Simulation summary

Formula & Space group & Case & Functional & Remark & Result \\
\hline
Cs$_2$CdSnSe$_4$ & C2/c, monoclinic & - & r²SCAN+rVV10 & - & cell volume per atom 35.5 Å³/atom \\
BeAu$_2$SiTe$_4$ & I-4, tetragonal & (101)-oriented surface & r2SCAN meta-GGA & perhaps lowered by a distortion & surface energy 0.25 J/m^2 \\
TiNbRu$_4$Ga$_2$ & P4/mmm, tetragonal & (102)-oriented surface & DFT (PBEsol) & - & surface energy 2.82 J/m^2 \\
Sc4Ga4Ti7GeNb4Sb4O48 & Cm & - & r2SCAN meta-GGA & - & formation energy with respect to competing phases 28 meV atom⁻¹; cohesion energy 6.02 eV atom⁻¹ \\